{"formula": "gaseous SbH(iPr)2⁺", "case": "doublet, cation of: hydridodiisopropylantimony", "xc": "ωB97X-D3(BJ)", "Hirshfeld partial charge on antimony [e]": 0.59, "Hirshfeld atomic charge of the terminal H on the Sb centre [e]": 0.01, "Hirshfeld charge on each isopropyl ligand [e]": 0.19, "integrated spin density on the Sb atom (Hirshfeld partitioning)": 0.70, "Hirshfeld atomic spin population of the lone hydrogen atom on the central antimony": 0.04, "Hirshfeld spin population on each isopropyl ligand": 0.12}
{"formula": "gaseous SbMe2(tBu)", "case": "name: (tert-butyl)dimethylantimony", "xc": "ωB97X-D3(BJ)", "Hirshfeld partial charge on antimony [e]": 0.25, "Hirshfeld fragment charge per coordinated methyl group [e]": -0.09, "Hirshfeld (stockholder) charge of the tertiary butyl group [e]": -0.07}